DFT results

Pb$_{5}$ZnS$_{5}$Te (space group P1) was studied in r²SCAN, where its cell parameter a equals 4.222 angstrom, its lattice constant b equals 6.808 angstrom and its c equals 12.30 angstrom.
Nb2C (space group P-3m1) was studied in r²SCAN, where its cell parameter a equals 3.132 angstrom and its c equals 4.984 angstrom. Experiment gives it a = 3.128, c = 4.974 Å (Mo2C type, pseudohexagonal).